Simulation summary

* Ga2H8KRb in R-3: r2SCAN EFG tensor eigenvalue Vzz for Rb -1.07 ×10²¹ V/m², ηQ(Rb) 0.00, magnitude of e²qQ/h at the Rb site 3.44 MHz, highest Rb NQR frequency 1.72 MHz, EFG tensor eigenvalue Vzz for K 0.50 ×10²¹ V/m², ηQ(K) 0.00
* AcAsO3 in P21/m: r2SCAN EFG tensor eigenvalue Vzz for Ac -13.7 ×10²¹ V/m², ηQ(Ac) 0.82, EFG tensor eigenvalue Vzz for As -26.6 ×10²¹ V/m², ηQ(As) 0.10, magnitude of e²qQ/h at the As site 200 MHz, highest As NQR frequency 100 MHz
* BiP2S7Tl in P21/c: r2SCAN EFG tensor eigenvalue Vzz for Tl 3.35 ×10²¹ V/m², ηQ(Tl) 0.85, EFG tensor eigenvalue Vzz for Bi -10.5 ×10²¹ V/m², ηQ(Bi) 0.48, magnitude of e²qQ/h at the Bi site 107 MHz, highest Bi NQR frequency 17.5 MHz
* Eu2VO4 in C2/m: r²SCAN+U EFG tensor eigenvalue Vzz for V -1.01 ×10²¹ V/m², ηQ(V) 0.84, magnitude of e²qQ/h at the V site 1.27 MHz, highest V NQR frequency 0.252 MHz